KLiTe [P6_3/mmc]; DFT (r2SCAN); optical permittivity ε_opt: 4.04
cubic zinc hexafluorozirconate; DFT (r2SCAN); optical permittivity ε_opt: 2.11; lowest optical phonon frequency ω_opt(Γ): -31 cm⁻¹; maximum zone-center phonon frequency with LO-TO splitting: 664 cm⁻¹
Ca2BiI [R-3m]; DFT (r2SCAN); optical permittivity ε_opt: 6.62
MgSnF6 [Fm-3m]; DFT (PBEsol); optical permittivity ε_opt: 1.97; lowest optical phonon frequency ω_opt(Γ): -43 cm⁻¹; maximum zone-center phonon frequency with LO-TO splitting: 660 cm⁻¹